When MgHg4STe4 (Imm2) is calculated with PET-MAD-S 1.6 (machine-learned potential), the min. optical phonon freq. at Γ (imag. as negative) is 17.08 1/cm.